Simulation summary

monoclinic P<sub>2</sub>S<sub>3</sub> (space group P2<sub>1</sub>/c, no. 14), temperature: 300
functional: Boltzmann equation in r²SCAN+rVV10
lattice thermal conductivity (κ<sub>xx</sub> + κ<sub>yy</sub> + κ<sub>zz</sub>)/3 at room temperature (r2SCAN, BTE): 4.83 W m-1 K-1
lowest principal lattice thermal conductivity at room temperature from the phonon Boltzmann equation with r2SCAN force constants: 1.00 W m-1 K-1
maximum-to-minimum directional phonon thermal conductivity ratio at room temperature from vdW-corrected r²SCAN: 9.6
mean relative phonon linewidth at room temperature (dispersion-corrected r2SCAN): 1.0 %
off-diagonal fraction κ<sub>OD</sub>/κ<sub>L</sub> at room temperature (BTE, r2SCAN): 3.00 %

tetragonal CrTiTaO<sub>6</sub> (space group P4<sub>2</sub>nm, no. 102)
functional: r2SCAN
magnetic moment per atom: 0.0 μ_B/atom

hexagonal Sc<sub>2</sub>TaB<sub>6</sub> (space group P6/mmm, no. 191)
functional: r2SCAN
average volume per atom: 10 Å³ per atom

K2HgCl4 (space group Cmmm)
functional: r²SCAN+rVV10
bulk modulus: 16 GPa

cubic Lu<sub>3</sub>Ga<sub>3</sub>Mo<sub>2</sub>O<sub>12</sub> (space group Ia-3d, no. 230)
functional: r²SCAN+U
average volume per atom: 12 Å³ per atom

CoSbSe (space group P213)
functional: r2SCAN
density ρ: 7.96 g/cm³
formation energy with respect to competing phases: 26 meV atom⁻¹
E<sub>coh</sub>: 3.54 eV per atom
experiment: CoSbSe (marcasite type, Pnnm): density 7.68 g/cm³ (298 K, X-ray density)

tetragonal CdTe<sub>2</sub> (space group P-42<sub>1</sub>m, no. 113)
functional: r²SCAN+rVV10
average volume per atom: 33 Å³ per atom

TiVSi4 (space group F222)
functional: r2SCAN
E<sub>f</sub>: -0.5 eV per atom

cubic Mn<sub>3</sub>GaO<sub>6</sub> (space group Ia-3, no. 206)
functional: r2SCAN
average volume per atom: 10 Å³ per atom

monoclinic ordered W<sub>0.5</sub>Mo<sub>0.5</sub>O<sub>3</sub> (space group Pc, no. 7)
functional: r²SCAN+U
rigidity modulus: 30 GPa
elastic modulus (E): 71 GPa

trigonal AlSi<sub>2</sub>S (space group P-3m1, no. 164), temperature: 300
functional: Boltzmann equation in r²SCAN+D4
lattice thermal conductivity (κ<sub>xx</sub> + κ<sub>yy</sub> + κ<sub>zz</sub>)/3 at room temperature (r2SCAN, BTE): 30.08 W m-1 K-1
κ<sub>lat</sub> along the lowest-conductivity axis (T = 300 K, r2SCAN+rVV10): 2.57 W m-1 K-1
κ<sub>L</sub> anisotropy (max/min) at room temperature from the r²SCAN phonon BTE: 17.06
mean relative phonon linewidth at room temperature (dispersion-corrected r2SCAN): 0.5 %
off-diagonal fraction κ<sub>OD</sub>/κ<sub>L</sub> at room temperature (BTE, r2SCAN): 0.26 %

tetragonal Cu<sub>3</sub>GaS<sub>4</sub> (space group I-42m, no. 121), (1 0 2) surface
functional: r2SCAN
work function Φ: 5.8 eV